DFT results

Q: What does r2SCAN+rVV10 give for Br* on clean Ru(0001) (0.99 adsorbates per nm²)?
A: The net Bader charge on the adsorbate is -0.36 e, the work function change on adsorption is -0.17 eV and the magnitude of the adsorbate's Hirshfeld spin moment is 0.00 μB.

Q: What does rev-vdW-DF2 give for NH₃ adsorbed on C₆H₆-precovered Mo(110) with 1.7 C₆H₆ per nm² (lateral cell area: 1.75 nm²)?
A: The net Bader charge on the adsorbate is 0.02 e, the work function change on adsorption is -0.21 eV and the highest harmonic wavenumber of the adsorbate is 3418 cm-1.

Task: estimate the rev-vdW-DF2 result for Ir(C2H4)2 adsorbed on Ir(111).
Answer: net Bader charge on the adsorbate 0.08 e, work function change on adsorption (one adsorbate per 1.03 nm²) -1.05 eV and highest harmonic wavenumber of the adsorbate 3099 cm-1

Task: estimate the r2SCAN+rVV10 result for NH₃ adsorbed on an amorphous SiO₂ surface with 2.1 –OTMS and 2.1 OH per nm² (adsorbed as the whole molecule, 0.69 per square nanometre) (remark: distant slab atoms move, so it may depend on the cell's size; one small patch, and a learned potential made the glass; the surface is metastable, as it has a lower form).
Answer: net Bader charge on the adsorbate 0.07 e and vacuum level shift on adsorption -0.18 eV

Q: What does r2SCAN+rVV10 give for atomic H on the bare (110) face of rutile TiO₂ (0.87 adsorbates per nm²) (remark: a self-trapped state could be lower; the gap nearly closes, so it's sensitive to the cell and method)?
A: The net Bader charge on the adsorbate is 0.61 e, the vacuum level shift on adsorption is -0.59 eV and the magnitude of the adsorbate's Hirshfeld spin moment is 0.00 μB.

Task: estimate the rev-vdW-DF2 result for SiCl adsorbed on CO-precovered Rh(111) with 7.9 CO per nm² (lateral cell area: 1.01 nm²).
Answer: net Bader charge on the adsorbate 0.95 e, work function change on adsorption -0.49 eV and highest harmonic wavenumber of the adsorbate 639 cm-1

Q: What does r2SCAN+rVV10 give for Sn(NMe2)4 adsorbed on fluorinated monoclinic HfO2(001), with 7.6 bridging F per nm² (adsorbed as the whole molecule, 0.95 per square nanometre) (remark: one of several forms of this termination; the surface is metastable, as it has a lower form)?
A: The net Bader charge on the adsorbate is 0.20 e and the vacuum level shift on adsorption is -0.91 eV.

Task: estimate the r2SCAN+rVV10 result for (3-aminopropyl)triethoxysilane adsorbed on bare Co(0001) (adsorbed as the whole molecule, 0.68 per square nanometre) (remark: at best metastable, as a reacted form is lower in r2SCAN+rVV10).
Answer: net Bader charge on the adsorbate -0.03 e, work function change on adsorption -1.92 eV and magnitude of the adsorbate's Hirshfeld spin moment 0.14 μB

Q: What does r2SCAN+rVV10 give for RuCp2 adsorbed on Si(111), with one Cl on each top Si atom (adsorbed as the whole molecule, 0.87 per square nanometre) (remark: the gap nearly closes, so it's sensitive to the cell and method)?
A: The net Bader charge on the adsorbate is 0.03 e and the vacuum level shift on adsorption is -0.11 eV.